Q: What does DFT (r2SCAN) give for a neutral Li interstitial in AmCl3 [P63/m] (24-atom cell) (remark: doubtful)?
A: The spin polarization near the Fermi level is 100 %.